First-principles data

clean TiN(100), reaction Mo(PhEt)2 → Mo(PhEt)* + PhEt* (Mo(PhEt)2 = bis(ethylbenzene)molybdenum) at a full inhibitor layer of bis(dimethylamino)dimethylsilane (bound by SiMe2(NMe2)2 → SiC4H12N* + C2H6N*; 1.1 per nm²), supercell area 1.78 nm², p_gas = 10 Pa by transition-state theory on r2SCAN+rVV10 (remark: not checked against measurements; from a constrained structure, not a true saddle; with estimated vibrations) → log10 of the forward prefactor in s⁻¹ at 250 °C, with the adsorbed state as the initial state 12.8, log10[k(250 °C)/s⁻¹] for the adsorbed precursor state reacting -29.9
model SiOCH: methylated a-SiO2, 2.8 Si-CH3 nm⁻², 1.4 OH nm⁻², reaction O-H* + MoO2Br2 → O-MoOBr2(OH)*, supercell area 1.45 nm², p_gas = 10 Pa by transition-state theory on r2SCAN+rVV10 (remark: this method missed its lab check on sticking probabilities; one patch of a glass that a learned potential made; the slab may have a lower form; with estimated vibrations) → log10 of the forward prefactor in s⁻¹ at 250 °C, with the adsorbed state as the initial state 12.3, log10[k(250 °C)/s⁻¹] for the adsorbed precursor state reacting 3.3
NH2/NH-terminated amorphous Si3N4 (4.3 NH2/nm², 4.3 NH/nm²), reaction RuO4 → RuO4* (in which the surface's Si-N bond parts) at a full inhibitor layer of acetic acid (bound by AcOH + NH2* → C2H3O2* + NH3; 4.3 per nm²), supercell area 1.16 nm², p_gas = 10 Pa by transition-state theory on r2SCAN+rVV10 (remark: not checked against measurements; from a constrained structure, not a true saddle; its edge-sharing tetrahedra may be unusually reactive; its electronic state is in doubt; one patch of a glass that a learned potential made; the slab has a lower form; with estimated vibrations) → log10 of the forward prefactor in s⁻¹ at 250 °C, with the adsorbed state as the initial state 12.3, log10[k(250 °C)/s⁻¹] for the adsorbed precursor state reacting -27.8
clean W(110) surface, reaction HfCp2Me2 → Hf(C5H5)2Me* + Me* (HfCp2Me2 = bis(cyclopentadienyl)dimethylhafnium) at a full inhibitor layer of acetic acid (bound by AcOH → C2H3O2* + ½ H2; 7.4 per nm²), supercell area 1.48 nm², p_gas = 10 Pa by transition-state theory on r2SCAN+rVV10 (remark: not checked against measurements; from a constrained structure, not a true saddle; with estimated vibrations) → log10 of the forward prefactor in s⁻¹ at 250 °C, with the adsorbed state as the initial state 10.0, log10[k(250 °C)/s⁻¹] for the adsorbed precursor state reacting -59.2
bare Ru(0001), reaction [I]* + Hf(NMe2)4 → NMe2* + [I]Hf(NMe2)3* (Hf(NMe2)4 = tetrakis(dimethylamido)hafnium) at a full inhibitor layer of iodoethane (bound by EtI → C2H4* + I* + ½ H2; 2.5 per nm²), less one molecule per cell,, 1.57 nm² cell, gas at 10 Pa by transition-state theory on r2SCAN+rVV10 (remark: not checked against measurements; with estimated vibrations) → log10 of the forward prefactor in s⁻¹ at 250 °C, with the adsorbed state as the initial state 13.1, log10[k(250 °C)/s⁻¹] for the adsorbed precursor state reacting 5.9
a-HfO2 (6.7 OH/nm²), reaction O-H* + Hf(MeCp)2Me(OMe) → O-Hf(MeCp)2(OMe)* + CH4 (Hf(MeCp)2Me(OMe) = methoxo(methyl)bis(methylcyclopentadienyl)hafnium) at a full inhibitor layer of trimethoxy(propyl)silane (bound by Si(nPr)(OMe)3 + H* → SiC5H13O2* + CH4O; 2.5 per nm²), supercell area 1.19 nm², p_gas = 10 Pa by transition-state theory on r2SCAN+rVV10 (remark: not checked against measurements; from a constrained structure, not a true saddle; one patch of a glass that a learned potential made; with estimated vibrations) → log10 of the forward prefactor in s⁻¹ at 250 °C, with the adsorbed state as the initial state 10.1, log10[k(250 °C)/s⁻¹] for the adsorbed precursor state reacting -34.4
bare Cu(111), reaction Hf(NMe2)4 → Hf(NMe2)3* + NMe2* (Hf(NMe2)4 = tetrakis(dimethylamido)hafnium) at a full inhibitor layer of hexafluoroacetylacetone (enol) (bound by Hhfac → C5HO2F6* + ½ H2; 2.7 per nm²), 1.48 nm² cell, gas at 10 Pa by transition-state theory on r2SCAN+rVV10 (remark: not checked against measurements; from a constrained structure, not a true saddle; the inhibitors move aside, over an unknown barrier; with estimated vibrations) → log10 of the forward prefactor in s⁻¹ at 250 °C, with the adsorbed state as the initial state 9.9, log10[k(250 °C)/s⁻¹] for the adsorbed precursor state reacting -7.9
bare Mo(110), reaction Hf(NMe2)4 → Hf(NMe2)3* + NMe2* (Hf(NMe2)4 = tetrakis(dimethylamido)hafnium) at a full inhibitor layer of (dimethylamino)trimethylsilane (bound by SiMe3(NMe2) → SiC5H14N* + ½ H2; 2.0 per nm²), 1.54 nm² cell, gas at 10 Pa by transition-state theory on r2SCAN+rVV10 (remark: not checked against measurements; the inhibitors move aside, over an unknown barrier; with estimated vibrations) → log10 of the forward prefactor in s⁻¹ at 250 °C, with the adsorbed state as the initial state 9.0, log10[k(250 °C)/s⁻¹] for the adsorbed precursor state reacting -2.5
a-Al2O3 (7.2 OH/nm²), reaction MoCl5 → MoCl4* + Cl* at a full inhibitor layer of ethanol (bound by EtOH + OH* → C2H5O* + H2O; 5.4 per nm²), supercell area 1.11 nm², p_gas = 10 Pa by transition-state theory on r2SCAN+rVV10 (remark: not checked against measurements; from a constrained structure, not a true saddle; one patch of a glass that a learned potential made; the slab has a lower form; the top may be a constrained point on the way into the layer; with estimated vibrations) → log10 of the forward prefactor in s⁻¹ at 400 °C, with the adsorbed state as the initial state 15.0, log10[k(400 °C)/s⁻¹] for the adsorbed precursor state reacting 5.1